Q: What does ωB97X-D3(BJ) give for gaseous SnMe3(GeH3)⁺ (doublet, cation of: (germyl)trimethyltin)?
A: The centre-to-ligand Sn–C distance is 2.111 angstrom, the distance between the tin and germanium atoms is 2.859 angstrom, the angle C-Sn-C is 118 °, the smallest carbon–tin–germanium angle is 97 ° and the largest angle subtended at Sn by C and Ge is 98 °.

Task: estimate the ωB97X-D3(BJ) result for gaseous SnMe2(NH2)2⁺ (doublet, cation of: diamidodimethyltin).
Answer: centre-to-ligand Sn–C distance 2.092 angstrom, centre-to-ligand Sn–N distance 2.065 angstrom, angle C-Sn-C 130 °, C–Sn–N angle 109 ° and angle N-Sn-N 77 °

Q: What does ωB97X-D3(BJ) give for gaseous SnEt2Cl⁺ (singlet, cation of: chlorodiethyltin)?
A: The centre-to-ligand Sn–C distance is 2.114 angstrom, the distance between the tin and chlorine atoms is 2.262 angstrom, the angle C-Sn-C is 137 ° and the C–Sn–Cl angle is 111 °.

Task: estimate the ωB97X-D3(BJ) result for gaseous SnMeF3 (name: trifluoro(methyl)tin).
Answer: distance between the tin and carbon atoms 2.095 angstrom, centre-to-ligand Sn–F distance 1.900 angstrom, C–Sn–F angle 114 ° and angle F-Sn-F 104 °

Task: estimate the PBE0-D3(BJ) result for gaseous SnMe4.
Answer: Sn-C bond distance, center to ligand 2.149 angstrom, intrinsic atomic orbital charge on the central Sn 1.19 e and QTAIM charge on the central Sn 1.61 e

Task: estimate the ωB97X-D3(BJ) result for gaseous Sn(CF3)⁻ (triplet, anion of: (trifluoromethyl)tin).
Answer: distance between the tin and carbon atoms 2.306 angstrom

Task: estimate the PBE0-D3(BJ) result for gaseous SnMe2(OH)2.
Answer: Sn-C bond distance, center to ligand 2.125 angstrom, Sn-O bond distance, center to ligand 1.976 angstrom, intrinsic atomic orbital charge on the central Sn 1.55 e and QTAIM charge on the central Sn 2.01 e

Task: estimate the ωB97X-D3(BJ) result for gaseous SnMe2F2⁻ (doublet, anion of: difluorodimethyltin).
Answer: centre-to-ligand Sn–C distance 2.164 angstrom, centre-to-ligand Sn–F distance 2.088 angstrom, angle C-Sn-C 108 °, C–Sn–F angle 94 ° and angle F-Sn-F 168 °